First-principles data

According to r2SCAN meta-GGA, Mg2Rh3Si in Cmmm has a hyperbolic spectral bandwidth Δ(ħω) of 0.00 eV and a mean imaginary part of the interband dielectric function from 800 to 2500 nm of 26.
According to r2SCAN+rVV10, InGaBi in I4mm has a hyperbolic spectral bandwidth Δ(ħω) of 0.00 eV and a mean imaginary part of the interband dielectric function from 800 to 2500 nm of 59.
At the r2SCAN meta-GGA level, CaNiRhGe2 in I-4m2 shows a hyperbolic spectral bandwidth Δ(ħω) of 0.00 eV and a mean imaginary part of the interband dielectric function from 800 to 2500 nm of 29.
At the r2SCAN meta-GGA level, Pd4AgZn15 in P4/mmm shows a hyperbolic spectral bandwidth Δ(ħω) of 0.00 eV and a mean imaginary part of the interband dielectric function from 800 to 2500 nm of 16.